| Compound | Space group | Method | Result |
|---|---|---|---|
| monoclinic Ta2V4N3 | C2/m, No. 12 | PBEsol+DMFT | largest screened d-shell local moment in the paramagnetic phase 0.172 Bohr magnetons; maximum equal-time d-shell moment 1.822 Bohr magnetons; quasiparticle mass renormalisation 1.276 |
| rhombohedral CrB3 | R-3m, No. 166 | PBEsol+DMFT | largest screened d-shell local moment in the paramagnetic phase 0.050 Bohr magnetons; maximum equal-time d-shell moment 1.848 Bohr magnetons; quasiparticle mass renormalisation 1.160 |
| hexagonal molybdenum diarsenide (MoAs2) | P6_3/mmc, No. 194 | PBEsol+DMFT | largest screened d-shell local moment in the paramagnetic phase 0.030 Bohr magnetons; maximum equal-time d-shell moment 1.751 Bohr magnetons; quasiparticle mass renormalisation 1.085 |
| rhombohedral Bi2RuAlO6 | R-3, No. 148 | PBEsol+DMFT | largest screened d-shell local moment in the paramagnetic phase 0.910 Bohr magnetons; maximum equal-time d-shell moment 1.364 Bohr magnetons |